DFT results

Task: estimate the r2SCAN+rVV10 result for a vacuum-separated ZrO2 (100) slab containing 6 cation planes and constructed from the non-centrosymmetric orthorhombic structure (space group Pca2_1) (c-axis polarization, clean 1×2 cell, 1 substitutional La on Zr and 1 substitutional F on O per 51 Å² cell, dopants in the surface layer of cations) (remark: not checked against measurements; the doped film is only metastable).
Answer: minimum La–F distance 2.51 Å and mean change in the vectors of bonds distant from the dopant sites 0.01 Å